Simulation summary

Ta2Se (P4/nmm, No. 129) by rVV10 → electronic DOS in a window of about ±0.4 eV centered on the Fermi energy 0.623 states/eV per atom
Ba4RhO6 (I4/mmm), neutral O vacancy (next to 2 Rh), 33-atom cell by r²SCAN → electronic DOS in a window of about ±0.4 eV centered on the Fermi energy 0.376 states/eV per atom
Ga4Au3PdY2 (P-4m2, No. 115), neutral Ga vacancy (site 3 of 3), 30-atom simulation cell by r²SCAN → average outward breathing displacement of the defect's nearest neighbours -0.300 Å, maximum host-atom displacement Δr_max 0.868 Å
scheelite YLiF4, (001) face, t_film = 8.0 Å by HSE06 → electron affinity χ 1.4 eV
Ga3AlAs4 (R3m), neutral Ga vacancy (site 6 of 6), 48-atom cell, from the pure elements by r²SCAN+D3(BJ)-ATM (remark: doubtful) → formation energy 3.9 eV
Ag7Au (Fm-3m, No. 225) by HSE06 → electronic DOS in a window of about ±0.4 eV centered on the Fermi energy 0.234 states/eV per atom
Ga2Se5 (I4/m, No. 87), Sn incorporated on the Ga sublattice, substitution level 1/8 by r²SCAN+D3(BJ) → energy of substitution 1.6 eV
IrFr3F6 (Fm-3m, No. 225), neutral O interstitial, 30-atom simulation cell by r²SCAN+D3(BJ) (remark: doubtful: differences from other cells or methods may come from unequal k-meshes, smearings or other settings) → maximum site-projected spin moment 1.010 μ_B
Nb2TaO6 (P42/mnm, No. 136), (001) face, t_film = 8.7 Å by PET-OMat-S (machine-learned potential) → E_surf 1.0 J/m^2
Rb2Ba3Cu2Sb2S10 (C2/m), neutral Sb-on-S antisite (next to 1 Cu and 1 S), 38-atom cell by PBEsol (remark: doubtful: it relaxed to a cell whose proportions differ from the given one's by over 8%) → calculated largest E_g near the Fermi energy 0.502 eV, calculated energy of the lowest unoccupied state relative to the highest occupied state 0.000 eV
Cd3CaO4 (P4/mmm, No. 123), Sb incorporated on the Cd sublattice (site 2 of 2), 16.7% Sb-doped by r²SCAN+rVV10 → electronic DOS in a window of about ±0.4 eV centered on the Fermi energy 0.113 states/eV per atom
BaCuAgO2 (C2/c) by r²SCAN → electron effective mass m* 1.28 m₀